DFT results

Within SevenNet-l3i5 (machine-learned potential), In3 N6 Sc2 Y1 (space group #156) is found to have a VRH shear modulus G of 87.61 GPa, an E_VRH of 225.2 GPa, an elastic modulus C11 of 308.7 GPa, an elastic modulus C12 of 122.0 GPa, an elastic modulus C13 of 104.0 GPa and an elastic modulus C33 of 295.3 GPa.
Ir2Sb5O12 (space group C2/m) was studied in SevenNet-0 (machine-learned potential), where its ΔHf equals -1.08 eV per atom.